We ran r2SCAN on the neutral Ge vacancy (site 3 of 7) in ordered Sn$_{0.3}$Ge$_{0.7}$ [Imm2] (periodic cell with 30 atoms) and found that its mean outward relaxation of the nearest neighbours around the defect is -0.242 Å and its greatest distance moved by any host atom is 0.431 Å. When a neutral Cd vacancy (site 2 of 2) in YCd2BiO6 [R3] (30-atom cell) is calculated with r2SCAN, the mean outward relaxation of the nearest neighbours around the defect is 0.116 Å and the greatest distance moved by any host atom is 0.143 Å. When the neutral Au vacancy (site 2 of 2) in Au$_{2}$GaMn [Pmmm] (periodic cell with 32 atoms) is calculated with r2SCAN, the mean outward relaxation of the nearest neighbours around the defect is -0.068 Å and the greatest distance moved by any host atom is 0.309 Å. We ran r2SCAN on a neutral As-on-Ga antisite (site 2 of 2) in As$_{7}$Ga$_{2}$In$_{6}$Sb [Cm] (periodic cell with 48 atoms) and found that its mean outward relaxation of the nearest neighbours around the defect is 0.117 Å and its greatest distance moved by any host atom is 0.189 Å.